At the MACE-MPA-0 (machine-learned potential) level, the (100) surface of BaPt4Si4 [I4/m] (12.7 Å film) shows a surface formation energy of 1.17 J m⁻².
According to HISS, the (110) surface of MoPt2Cu [P4/mmm] (7.8 Å film) (remark: doubtful: it includes the strain energy of another functional's geometry) has a surface formation energy of 2.56 J m⁻².
According to PET-MAD-S 1.6 (machine-learned potential), the (100) surface of TiAlN [I-4m2] (8.3 Å film) has a surface formation energy of 1.21 J m⁻².
According to HISS, a monoclinic MgCoZn12(100) slab [C2/m, no. 12] (10.4 Å thick film) (remark: doubtful: it includes the strain energy of another functional's geometry) has a surface formation energy of 1.21 J m⁻².
At the PET-MAD-S 1.6 (machine-learned potential) level, a tetragonal SrCaCr2O8(100) slab [I-4m2, no. 119] (3.7 Å thick film) shows a surface formation energy of 0.40 J m⁻².
According to r2SCAN+SOC, a tetragonal CaMgAu2(110) slab [P4/mmm, no. 123] (4.8 Å thick film) (remark: doubtful: it includes the strain energy of another functional's geometry) has a surface formation energy of 0.75 J m⁻².
At the DFT (r2SCAN) level, a triclinic V2Ti2O7(010) slab [P-1, no. 2] (10.0 Å thick film) shows a surface formation energy of 1.01 J m⁻².
According to DFT (r2SCAN), the (101) surface of Nb4CrSi3 [I4/mcm] (10.9 Å film) has a surface formation energy of 2.46 J m⁻².
At the hybrid DFT (HSE06) level, a tetragonal Ru4CuAl5(101) slab [P4/m, no. 83] (11.0 Å thick film) (remark: doubtful: it includes the strain energy of another functional's geometry) shows a surface formation energy of 2.84 J m⁻².
According to hybrid DFT (HSE06), the (010) surface of Y5ZrN6 [C2/m] (15.3 Å film) (remark: doubtful: it includes the strain energy of another functional's geometry) has a surface formation energy of 2.18 J m⁻².
According to PET-OMat-S (machine-learned potential), a tetragonal Sc3Zr(110) slab [P4/mmm, no. 123] (11.3 Å thick film) has a surface formation energy of 1.05 J m⁻².
At the DFT-PBEsol level, a tetragonal Hf2Zr3N5(001) slab [I4/mmm, no. 139] (11.3 Å thick film) shows a surface formation energy of 1.66 J m⁻².